Calculated properties

AlN (aluminium nitride) (P63mc), ordered alloy with Bi substituting for 1 of 8 N atoms, B4 parent lattice, cell formula Al8N7Bi, cell symmetry P3m1, total charge 0 / DFT-PBEsol / mean lattice parameter ⟨a⟩ (host-cell basis): 3.275 angstrom / mean cell parameter c, normalised to the host cell: 5.275 angstrom